At the r2SCAN level, magnesium zinc oxide (Mg5Zn3O8) in Pm shows a cell parameter a of 5.175 Å, a cell parameter along the b axis of 2.991 Å and a lattice parameter c of 9.910 Å. At the r2SCAN level, P substituting for Se in Mo2SeTe3 in P2/m (1 in 4) (remark: doubtful: the moment doesn't fit the electron count, so bands are partly filled on this k-mesh) shows a total magnetic moment per cell of 0.555 μB and a largest atomic spin magnetic moment of 0.095 μB. At the r²SCAN+SOC level, W(Mo) (next to 1 Mo and 7 Ta) in intermetallic Ta4Mo3 in R3m (substituted fraction x = 1/12) (remark: doubtful: it includes the strain energy of another functional's geometry) shows a substitution energy of 0.19 eV. According to PBEsol, Ge2Si7C(11-20) surface in R3m (5.6 Å thick film) has a density of states within about 0.2 eV of the Fermi energy of 0.326 states/eV per atom. According to PBEsol, intermetallic Zr5AgIn4 in P4/mmm has a density of states within about 0.2 eV of the Fermi energy of 0.637 states/eV per atom, an isotropic shear modulus μ (Hill approximation) of 51.63 GPa, a VRH-averaged elastic modulus E of 133.4 GPa, a c11 of 162.7 GPa, a c12 of 68.86 GPa and a c13 of 87.71 GPa. According to rVV10, MnVSn2Se8 in P-1 (remark: not the ground state; doubtful: it relaxed to a cell whose proportions differ from the given one's by over 8%) has a magnetization M of 0.30 Bohr magnetons per atom. At the r2SCAN level, Pb(Sb) in La3CSb in P63/mmc (substituted fraction x = 1/6) shows a density of states within about 0.4 eV of the Fermi energy of 0.800 states/eV per atom. According to LDA, Hf(Re) in ReSTe in I-4m2 (substituted fraction x = 1/8) has a theoretical ε(lowest unoccupied) − ε(highest occupied) of 0.000 eV. According to PBEsol, the (1 0 0) facet of cesium potassium palladium hydride (CsKPdH4) in I-4m2 (12.1 Å thick film) has a specific surface energy of 0.14 J/m^2. According to HSE12, intermetallic Sr3Zn3Al in P-1 has a density of states within about 0.4 eV of the Fermi energy of 0.524 states/eV per atom. At the r2SCAN level, V(Y)^{×} in yttrium aluminum silicide (YAlSi2) in P-3m1 (supercell size: 32 atoms) shows an avg. 1NN radial relaxation around the defect (+ outward, − inward) of -0.035 Å and a displacement d_max of the most displaced host atom of 0.137 Å. According to r²SCAN+D4, Hg4CdSe2Te3 in I-4m2 (remark: doubtful: it includes the strain energy of another functional's geometry) has an enthalpy of formation of -0.26 eV atom⁻¹. According to r2SCAN, Bi(Sc)^{×} (site 2 of 3) in scandium bismuth telluride (Sc5BiTe4) in Immm (supercell size: 30 atoms) has an avg. 1NN radial relaxation around the defect (+ outward, − inward) of 0.204 Å and a displacement d_max of the most displaced host atom of 0.513 Å. According to rMS-RPBEl, a (110) film of TiNiGe (about 8 Å thick (on the ordered crystal's own axes)) (remark: doubtful: the gap is so narrow that the bands may be crossed or inverted) has a theoretical lowest direct band-gap energy E_dir of 0.194 eV. According to PBEsol, the (11-20) facet of vanadium indium aluminum carbide (V4InAlC2) in P-6m2 (7.3 Å thick film) has a specific surface energy of 2.82 J/m^2. According to r2SCAN, Sn substituting for Ga (site 2 of 3) in Ag3Ga2AlSe6 in I-4 (1 in 4) (remark: doubtful: the moment doesn't fit the electron count, so bands are partly filled on this k-mesh) has a theoretical largest energy gap near the Fermi level of 0.465 eV and a theoretical ε(lowest unoccupied) − ε(highest occupied) of 0.000 eV. At the PBEsol level, Sn3Si5C4Ge4 in Cm shows an enthalpy of formation of 0.29 eV atom⁻¹. According to r²SCAN-L, Lu substituting for Sc (4-fold site) in Sc5AgSe8 in I-4m2 (1 in 10) has a theoretical largest energy gap near the Fermi level of 1.421 eV and a theoretical ε(lowest unoccupied) − ε(highest occupied) of 1.421 eV. According to SOGGA, Lu4SeS3 in Pm-3m has an enthalpy of formation of -1.84 eV atom⁻¹. According to HSE06, intermetallic IrCo2Pt(11-20) surface in R-3m (4.0 Å thick film) has a magnetization M of 1.41 Bohr magnetons per atom. At the CHGNet 0.3.0+D3(BJ) (machine-learned potential) level, the (11-20) facet of rubidium lanthanum sulfide (RbLaS2) in R-3m (8.5 Å thick film) shows a specific surface energy of 0.65 J/m^2. At the MS-PBEl level, PtHf3S4Te4 in P2/m (remark: doubtful: it includes the strain energy of another functional's geometry) shows an enthalpy of formation of -0.83 eV atom⁻¹. At the sX-LDA level, the (110) surface of BaZnOS in Pca21 (10.2 Å film) shows an ionization potential of 4.78 eV. According to r2SCAN, a neutral Sc vacancy (site 1 of 3) in YSc6N7 in Immm (28-atom cell, from the pure elements) has an energy of formation of 10.41 eV. According to PBEsol, Ni(Ge)^{×} in strontium nickel germanide (SrNi2Ge) in P63/mmc (supercell size: 32 atoms) has a density of states within about 0.4 eV of the Fermi energy of 0.661 states/eV per atom. At the PBEsol level, the (10-10) surface of D019 TiCo3 in P63/mmc (8.7 Å film) shows a largest atomic spin magnetic moment of 1.543 μB. According to PET-OMAD-S (machine-learned potential), Au(Ag) in intermetallic Zr5AgSn3 in P63/mcm (substituted fraction x = 1/4) has a substitution energy of -0.84 eV. According to r²SCAN+D4, Au(Ag) (site 2 of 2) in intermetallic AgAl5 in P3m1 (substituted fraction x = 1/8) (remark: doubtful: it includes the strain energy of another functional's geometry) has a substitution energy of -0.50 eV. At the vdW-DF2 level, scandium hafnium phosphide (ScHfP2) in R-3m shows a density of states within about 0.2 eV of the Fermi energy of 0.374 states/eV per atom and a Fermi velocity averaged over the Fermi surface of 6.432 10⁵ m/s. At the PBEsol level, P(As) in a sheet of SnAsTe3 (substituted fraction x = 1/7) shows an E_vac − E_F of 4.85 eV. According to r2SCAN, V(Sc)^{×} in intermetallic Sc2Pd2Ag in P4/mbm (supercell size: 30 atoms) has a density of states within about 0.4 eV of the Fermi energy of 0.547 states/eV per atom. According to r2SCAN, calcium magnesium sulfide (Ca4MgS5) in Immm has a cell volume per atom of 22.1 A^3/atom.